Simulation summary

Calculations on the band of the O-H stretch of weakly hydrogen-bonded OH bonded to Si (one mode per cell) at the reacting site after the step O-SiMe3* + AlMe2(OiPr) → O-AlMe(OiPr)* + SiMe4 (earlier: SiMe3(NMe2) binds at O-H and loses NMe2 as HNMe2) on OH-terminated α-cristobalite SiO2(101) with 4.9 single Si-OH groups per nm² (1.6 nm² surface cell) with PBEsol (remark: such values missed their lab check in r2SCAN+rVV10; the product may have lower forms) yield a wave number (harmonic) of 3429 cm-1.